Simulation summary

Crystal, Symmetry, System, Theory, Remark, Result
sapphire (aluminium oxide), -, "silicon-magnesium pair (Si_Al–Mg_Al), charge +1, spin 1/2, about C1 symmetry, nucleus: O with 4 Al at 1.88 to 2.04 Å, 2.47 Å from the atom with the most spin", DD-PBE0 on HSE06 geometries, -, isotropic ¹⁷O hyperfine coupling a -22.7 MHz; axial ¹⁷O hyperfine coupling b (A∥ = a + 2b) -25.1 MHz; quadrupole coupling eQVzz/h of ¹⁷O -1.06 MHz; net spin on the atom (in its Voronoi cell) 0.142 electrons
HfO2, Pca21, "Si on Hf's site next to Ti on Hf's site, charge -3, spin 3/2, about C1 symmetry, nucleus: O with 1 Si at 1.68 Å and 2 Hf at 2.17 to 2.22 Å, 3.65 Å from the atom with the most spin", DFT-HSE06, a state with opposed spins is lower; the ground state is unsure; the electron may be partly the host's own, isotropic ¹⁷O hyperfine coupling a -23.2 MHz; axial ¹⁷O hyperfine coupling b (A∥ = a + 2b) -3.41 MHz; net spin on the atom (in its Voronoi cell) 0.066 electrons; net s spin on the atom (in its PAW sphere) 0.008 electrons; net p spin on the atom (in its PAW sphere) 0.046 electrons
monoclinic ZrO2, P21/c, "Ti on Zr's site next to a vacancy of O, charge 0, spin 1, on the O site with 3 Zr at a mean 2.09 Å, about C1 symmetry, nucleus: O with 3 Zr at 2.06 to 2.12 Å, 3.67 Å from the atom with the most spin", DD-PBE0 on HSE06 geometries, -, isotropic ¹⁷O hyperfine coupling a -3.01 MHz; axial ¹⁷O hyperfine coupling b (A∥ = a + 2b) -1.20 MHz; quadrupole coupling eQVzz/h of ¹⁷O 0.74 MHz; net spin on the atom (in its Voronoi cell) 0.033 electrons